Simulation summary

PBEsol run on orthorhombic Cd6STe5 (#21) (remark: doubtful) finished: mean electronic relative permittivity = 8.824, mean lattice thermal conductivity at 300 K = 3.691 W/(m K), mean lattice thermal conductivity at 300 K with a single isotope of each element = 3.729 W/(m K), long-wavelength refractive index (mean over directions) = 2.970
r2SCAN+D4 run on tetragonal ordered Cs0.5K0.25Rb0.25CaSb (#107), uniaxially strained by -1.5% along [100] finished: mean electronic relative permittivity = 5.495, long-wavelength refractive index (mean over directions) = 2.344
r2SCAN run on trigonal Zr2HfSiC4 (#156), (11-20) in-plane biaxial strain of +1.5% (remark: doubtful) finished: mean electronic relative permittivity = 12.46, long-wavelength refractive index (mean over directions) = 3.530
AM05 run on SnZrSi2O7 (C2) finished: mean electronic relative permittivity = 4.154, long-wavelength refractive index (mean over directions) = 2.038
PBEsol run on tetragonal Rb2N3I (#127) finished: mean electronic relative permittivity = 2.962, long-wavelength refractive index (mean over directions) = 1.721, birefringence (extraordinary less ordinary index) = -0.136
r2SCAN run on HfO2 (P42/nmc), +1.2% biaxial strain in the (100) plane finished: mean electronic relative permittivity = 4.705, long-wavelength refractive index (mean over directions) = 2.169 [experiment: unstrained HfO2 (phase not stated): electronic permittivity 4 (from refractive index squared), refractive index 1.95 (infrared)]
r2SCAN+D4 run on Cs2Rb3AgO2Te (Pmm2) finished: mean electronic relative permittivity = 3.352, long-wavelength refractive index (mean over directions) = 1.831
r2SCAN+D3(BJ)-ATM run on tetragonal Rb2SeCl4IBr (#107), (110) in-plane biaxial strain of +2.4% finished: mean electronic relative permittivity = 3.688, long-wavelength refractive index (mean over directions) = 1.920
PBEsol run on tetragonal ordered LiMg0.5Cd0.5Sb (#115) (remark: doubtful) finished: mean electronic relative permittivity = 11.87, mean lattice thermal conductivity at 300 K = 3.536 W/(m K), lattice thermal conductivity across the c axis at 300 K = 3.748 W/(m K), lattice thermal conductivity along the c axis at 300 K = 3.110 W/(m K), mean lattice thermal conductivity at 300 K with a single isotope of each element = 3.586 W/(m K), long-wavelength refractive index (mean over directions) = 3.446
LDA run on orthorhombic Mg3SeS2 (#63) finished: mean electronic relative permittivity = 5.936, long-wavelength refractive index (mean over directions) = 2.436
PBEsol run on tetragonal ordered Ba0.5Ca0.5InAlTe4 (#89), (001) in-plane biaxial strain of -3% (remark: doubtful) finished: mean electronic relative permittivity = 9.995, long-wavelength refractive index (mean over directions) = 3.162
HLE16 run on monoclinic Ca4H6BrCl (#12) finished: mean electronic relative permittivity = 4.168, long-wavelength refractive index (mean over directions) = 2.042
PBEsol run on monoclinic Sr3Ba3Se2Te4 (#5) finished: mean electronic relative permittivity = 6.009, long-wavelength refractive index (mean over directions) = 2.451
r2SCAN+D3(BJ)-ATM run on monoclinic NbAg3S2TeSe (#8), ε_biax = +2% in the (001) plane, all other strains zero finished: mean electronic relative permittivity = 5.202, long-wavelength refractive index (mean over directions) = 2.281
PBEsol run on tetragonal SnC (tin monocarbide) (#136), uniaxially strained by +1% along [001] (remark: doubtful) finished: mean electronic relative permittivity = 9.633, long-wavelength refractive index (mean over directions) = 3.104
PBEsol run on monoclinic Cd2K2STe2 (#12) finished: mean electronic relative permittivity = 5.979, long-wavelength refractive index (mean over directions) = 2.445
HLE16 run on tetragonal In2Te5 (diindium pentatelluride) (#87), (001) in-plane biaxial strain of -1.5% finished: mean electronic relative permittivity = 10.27, long-wavelength refractive index (mean over directions) = 3.205
PBEsol run on orthorhombic BaSi2 (Pnma), +1% uniaxial strain along [001] (remark: doubtful) finished: mean electronic relative permittivity = 13.93, long-wavelength refractive index (mean over directions) = 3.732
r2SCAN run on tetragonal TaBaNO2 (#99) finished: mean electronic relative permittivity = 5.410, long-wavelength refractive index (mean over directions) = 2.326
LDA run on A-type Y2O3 (P-3m1), +2.4% biaxial strain in the (0001) plane finished: mean electronic relative permittivity = 4.503, long-wavelength refractive index (mean over directions) = 2.122, birefringence (extraordinary less ordinary index) = -0.021 [experiment: unstrained Y2O3 (Ia-3): electronic permittivity 3.7 (square of refractive index), refractive index 1.914 (ceramic, at 587.6 nm)]
PBEsol run on cubic GaAuTi (#216) (remark: doubtful) finished: mean electronic relative permittivity = 24.54, long-wavelength refractive index (mean over directions) = 4.954
HLE16 run on HgCdSSe (R3m) (remark: doubtful) finished: mean electronic relative permittivity = 6.190, long-wavelength refractive index (mean over directions) = 2.488
SG4 run on CsNaNb2O6 (Pm) finished: mean electronic relative permittivity = 4.315, long-wavelength refractive index (mean over directions) = 2.077
PBEsol run on tetragonal Ba2PoTe (#123) finished: mean electronic relative permittivity = 6.679, long-wavelength refractive index (mean over directions) = 2.584